First-principles data

According to PET-OMat-S (machine-learned potential), BeZnSe2 (11-20) (space group P3m1) (3.9 Å slab) has a specific surface energy of 0.21 J/m2.
According to GGA-PBE, ordered GaP0.5As0.5 (110) (space group C2/m) (7.6 Å slab) has a specific surface energy of 0.75 J/m2.
At the EAM (force field) level, the (10-10) surface of L11 CoPt (space group R-3m) (4.6 Å film) shows a specific surface energy of 2.62 J/m2.
According to GGA-PBE, Mg2PCl (11-20) (space group P-6m2) (13.4 Å slab) (remark: doubtful: it includes the strain energy of another functional's geometry) has a specific surface energy of 0.24 J/m2.